formula & method & density of states within about 0.4 eV of the Fermi level [states/eV per atom] \\
\hline
Ta$_4$AlC$_3$ MAX phase & rev-vdW-DF2 & 0.307 \\